Computed values

α-cristobalite SiO₂(101) surface with a coverage of 4.9 Cl/nm², etch step (*O)3SiCl + HCl(g) + H2O(g) → (*O)2SiCl2 + *OH + H2O(g) (HCl breaking the Si-O back bond, with H2O as the proton's relay), 1.63 nm² cell by HSE06-D3(BJ)//r2SCAN+rVV10 with a CCSD(T) cluster correction (remark: r2SCAN+rVV10 missed its lab check on barriers; a better way to the gas may need less) -> overall activation energy (maximum energy rise from any state to any later state, desorption included) 1.94 eV